Within SevenNet-0 (machine-learned potential), IrSi2Ti2 [P4/mbm] is found to have a bulk modulus of 157 GPa.
Within GGA-PBEsol, HgK2Se2 [C2/m] is found to have a bulk modulus of 11 GPa.